compound  space group  method  minimum distance from Ce to its nearest neighbors [Å]  distance from Ce to its farthest first-shell neighbor [Å]
CeHf3Si4  Pm  r²SCAN  2.829  3.061